Simulation summary

formula & symmetry & case & theory & remark & result \\
\hline
Mn substituting for Cu at the Σ5 (310)[001] symmetric tilt grain boundary in fcc Cu & - & one Mn atom per 0.20 nm² of boundary, pulled along its normal at 0 K with the lateral lattice held, 40-site bicrystal 3.6 Å across at its narrowest with boundaries 12 Å apart & RPBE & not checked against measurements; usually a few % past an instability & ideal tensile strength (the highest normal stress) 15.1 GPa \\
Mo & Im-3m & ordered alloy with Ru on 1 of 16 Mo sites, neutral Mo15Ru cell of symmetry Pm-3m, in tension along [100], other stresses relaxed & RPBE & not checked against measurements; earlier instabilities weren't tested & ideal tensile strength (first peak of the true stress) 23.6 GPa; engineering tensile strain at the peak stress 12.5 %; change in the ideal tensile strength from the pure host's -13.9 % \\
TiO$_{2}$ & P4$_{2}$/mnm & rutile-type, [001] uniaxial tension, all other stress components relaxed & HSE06 on r²SCAN geometries & the same calculation in r2SCAN missed its lab check; in r2SCAN an instability sets in before the peak & ideal tensile strength (estimated at r2SCAN's peak strain) 52.7 GPa \\
Pd & Fm$\bar{3}$m & under [100] uniaxial tensile stress & PBEsol & the same calculation in r2SCAN missed its lab check; in r2SCAN an instability sets in before the peak & ideal tensile strength (first peak of the true stress) 28.4 GPa \\
ZrO$_{2}$ & Pca2$_{1}$ & polar orthorhombic, axes b < c < a, uniaxial tension along [100], other stresses relaxed & PBEsol & the same calculation in r2SCAN missed its lab check; the functionals may not fail in the same way & ideal tensile strength (first peak of the true stress) 12.2 GPa \\
CdS & P6$_{3}$mc & wurtzite-type, stretched along [10$\bar{1}$0] with transverse and shear stresses relaxed to zero & PBEsol & the same calculation in r2SCAN missed its lab check; the crystal gives way abruptly & ideal tensile strength (first peak of the true stress) 9.63 GPa \\
CeO$_{2}$ & Fm$\bar{3}$m & fluorite lattice, pulled along [100], free to deform laterally and in shear & PBEsol & the same calculation in r2SCAN missed its lab check; in r2SCAN an instability sets in before the peak & ideal tensile strength (first peak of the true stress) 76.4 GPa \\